Calculated properties

Formula  Symmetry  Case  Functional  Result
Mg5Zn  No. 187  -  r2SCAN  volume 21.1 Å³/atom
Sc9Al3O2  P-3m1  Co substituting for Al (site 1 of 2), 11.1% Co  r2SCAN  density of states within about 0.4 eV of the Fermi level 0.752 states/eV per atom; spin polarisation near the Fermi level 4.96 %; net spin moment of the cell 3.91 μB; largest spin moment on one atom 1.790 μB
O8Si2TiZr  No. 8  point defect Ta_Ti, 1 out of 4  r²SCAN+D3(BJ)-ATM  substitution energy 1.40 eV
Al2As8GaIn5  No. 38  -  r2SCAN  mean electron effective mass 0.05 m_e